## AlNa3F6 (R3)
DFT-PBEsol results
highest effective piezoelectric constant e33 along any direction: 0.94 C m⁻²
maximum longitudinal piezoelectric charge constant: 24.7 pC/N
maximum piezoelectric voltage constant g33 over all directions: 244.8 mV m/N
max. piezoelectric d_shear over all cuts: 24.0 pC/N
hydrostatic charge constant (dh): 11.7 pC/N
max. k_t²: 17.2 %

## ZnCdGeSe4 (I-4)
DD-RSH-CAM with spin-orbit coupling results
calculated electronic band gap: 2.10 eV

## Tl5Se3 (R-3m)
DFT (r2SCAN) results
net spin moment: 0.00 μB/atom

## Sn2ZrHfO8 (P2)
DFT (r2SCAN) results
electron density-of-states effective mass: 0.43 m0
lightest principal electron mass: 0.43 m0
maximum directional electron effective mass: 0.46 m0
CB to CB+1 separation ΔE at the CBM k-point: 1.42 eV
valence-band DOS effective mass: 10.38 m0
effective hole mass mh* along the direction of smallest mass: 3.36 m0

## Bi3Ba4NaO12 (Im-3m)
DFT (r2SCAN) results
cell volume per atom: 15.7 Å3/atom

## Zr5GeSb3 (P63/mcm)
DFT (r2SCAN) results
cell volume per atom: 21.2 Å3/atom

## AlMg4NaP4 (C2/m)
DFT (r2SCAN) results
cell volume per atom: 20.2 Å3/atom

## Hf2TaNiH4 (P4/mmm)
DFT (r2SCAN) results
cell volume per atom: 10.1 Å3/atom

## Ti2TaAu (Fm-3m)
DFT (r2SCAN) results
density: 11.80 g/cc
density of states at the Fermi level: 0.646 per eV per atom

## Ti2Ir2ZnSn2 (P-4m2)
DFT (r2SCAN) results
cell volume per atom: 17.4 Å3/atom

## Sn2(PO4)(OH) (P1), wavelength: 1064
at 1064 nm, r²SCAN carried to HSE06's gap by Miller's rule results
maximum phase-matched d_eff at 1064 nm: 2.02 pm/V
phase-matched second-harmonic figure of merit d_eff²/n³ at a fundamental wavelength of 1064 nm: 0.57 pm²/V²
orientationally averaged second-order non-linear coefficient d for a 1064 nm pump: 3.00 pm/V
maximum second-order NLO coefficient d with the second harmonic co-polarized with the 1064 nm pump: 4.63 pm/V

## LiGeSbTe3 (Cm)
r²SCAN+rVV10 results
formation energy: -0.34 eV/atom

## LiAlTe2O6 (P21/c)
hybrid DFT (HSE06) results
calculated minimum vertical gap between the valence and conduction bands: 4.72 eV

## ZnCd3Li4P4 (I-42m)
DFT (r2SCAN) results
cell volume per atom: 17.9 Å3/atom

## Cu3LiN (Pm-3m)
DFT (r2SCAN) results
formation energy: 0.13 eV/atom

## BaSb2Xe5F22 (Fmmm)
an optimally tuned hybrid (PBE-based) results
optimally tuned short-range exact-exchange fraction: 61.8 %
WF spread Ω for the orbital used to tune the hybrid: 3.23 Å²

## TiO2 (P2/m)
DFT (r2SCAN) results
calculated electronic band gap: 2.26 eV
experimental value: TiO2 (phase not stated): band gap 3.2 eV (bulk)

## CuTbTe2 (P21/c), temperature: 300
Boltzmann equation in PET-OMat, on a structure that the potential relaxed and DFT didn't results
relative weight of the Wigner coherence term in κ_lat at 300 K (BTE with an ML interatomic potential): 20 %
4ph share of the total scattering rate of heat-carrying phonons at 300 K (phonon BTE with an ML potential): 10 %
phonon MFP at 50% of cumulative κL at 300 K from the Boltzmann transport equation with an MLIP: 17.2 nm

## FeZr3 (C2/m)
DFT (r2SCAN) results
current spin polarization (I_maj − I_min)/(I_maj + I_min): 0.0 %
lowest intraband plasma frequency over all polarization directions: 1.49 eV
maximum plasma frequency over all directions: 3.43 eV
ρλ product: 20.7 10⁻¹⁶ Ω m²
best-axis ρλ product: 10.8 10⁻¹⁶ Ω m²
highest ρλ among the transport axes: 42.6 10⁻¹⁶ Ω m²

## T2-MgAl2C2 (P-3m1)
r²SCAN+rVV10 results
density: 2.99 g/cc
energy above the convex hull of competing phases: -40 meV per atom
energy of cohesion: 5.14 eV/atom

## KSbF6 (R-3)
r²SCAN+rVV10 results
density: 4.02 g/cc
energy above the convex hull of competing phases: -247 meV per atom
energy of cohesion: 3.95 eV/atom
experimental value: KSbF6 (cubic, Ia-3): density 3.457 g/cm³

## Ba2InO3Br (P4/nmm), temperature: 300
Boltzmann equation in r²SCAN results
average lattice thermal conductivity at 300 K from the Boltzmann transport equation with r2SCAN: 1.88 W/(m K)
relative coherence contribution to the lattice thermal conductivity at 300 K (BTE, r2SCAN): 16 %

## Ga2MgBr8 (P-3m1)
hybrid DFT (HSE06) results
calculated electronic band gap: 3.25 eV

## double perovskite Cs2NaScCl6 (Fm-3m)
hybrid DFT (HSE06) results
calculated minimum vertical gap between the valence and conduction bands: 5.55 eV